| Formula | Space group | System | Functional | Result |
|---|---|---|---|---|
| intermetallic Ta2Ga | I4/mmm | using the Ta2Cd cell parameters | r2SCAN meta-GGA | density of states within about 0.2 eV of the Fermi level 0.900 states/eV per atom; mean Fermi velocity 3.411 10⁵ m/s |
| Cr3Ir | Pm-3n | +3% biaxial strain in the (001) plane, other dimensions held | DFT (PBEsol) | density of states within about 0.2 eV of the Fermi level 1.612 states/eV per atom; energy relative to the unstrained cell 41.92 meV/atom; mean in-plane stress, positive in tension 17.94 GPa |
| ordered Ti0.75Hf0.25C | Cmmm | -2% isotropic strain within the (001) plane | optB88-vdW | density of states within about 0.2 eV of the Fermi level 0.148 states/eV per atom |
| intermetallic Nb5CrMn4 | P4/mmm | - | MS0 | density of states within about 0.2 eV of the Fermi level 0.451 states/eV per atom; largest spin moment on one atom 0.080 μB |